interstitial F at the Σ3 (111)[11̄0] symmetric tilt grain boundary in RhAl with the CsCl structure, 0.61 nm² per solute atom | RPBE (remark: not checked against measurements) | segregation energy at the most stable site, relative to an interstitial site in bulk RhAl (negative = favourable) -1.98 eV
carbon interstitial at the coincident-site interface joining RhAl(110) to the O-terminated α-quartz-type SiO₂(0001) face, interfacial solute density of one atom per 1.25 nm², 10:6 surface cells in coincidence at 0°, SiO₂ side strained by 0.9% and -1.1% | GGA-PBEsol (remark: not checked against measurements; an idealized interface, with no sites tried inside the SiO2; the partner has distorted) | segregation energy at the most stable site, relative to an interstitial site in bulk RhAl (negative = favourable) -3.94 eV